[r2SCAN] Zr8Si [I4/mmm], (100) surface, ending in Zr over 2 Zr: γ_surf = 1.74 J/m^2
[r2SCAN] TiCu2S3 [C2/m, #12], (40-1)-oriented surface, outermost layer CuS, subsurface S: γ_surf = 0.33 J/m^2
[r2SCAN] Ga4NiTm [Cmcm, #63], (100)-oriented surface, outermost layer Ga4NiTm, subsurface Ga4NiTm: γ_surf = 1.23 J/m^2
[r2SCAN] Bi3CuZr5 [P63/mcm, #193], (10-10)-oriented surface, outermost layer Bi, subsurface Zr: γ_surf = 1.03 J/m^2
[r2SCAN] Al12Mo [Im-3, #204], (110)-oriented surface, outermost layer a half-occupied layer of Al, subsurface 2 Al and 2 Al: γ_surf = 1.18 J/m^2
[r2SCAN] scandium monosulfide [P63/mmc, #194], (10-11)-oriented surface, outermost layer a half-occupied layer of S, subsurface S and Sc: γ_surf = 1.06 J/m^2
[r2SCAN] Pt3NiMg4 [I4/mmm, #139], (001)-oriented surface, outermost layer a half-occupied layer of Pt, subsurface 2 Mg: γ_surf = 1.81 J/m^2
[r2SCAN+rVV10] Sr3Si2As4 [C2/c], (010) surface, ending in Sr over SrAs2: γ_surf = 0.83 J/m^2
[r2SCAN] TaSi [Immm, #71], (110)-oriented surface, outermost layer Si, subsurface 2 Ta: γ_surf = 2.03 J/m^2
[r2SCAN] BaCuSeF [P4/nmm], (101) surface, ending in Ba over CuF: γ_surf = 0.59 J/m^2
[r2SCAN] Pd3Te2 [Cmcm, #63], (001)-oriented surface, outermost layer a half-occupied layer of PdTe, subsurface Pd: γ_surf = 0.77 J/m^2
[r2SCAN+rVV10] K6ZnBi5 [Pmmn], (011) surface, ending in K over KBi and K: γ_surf = 0.29 J/m^2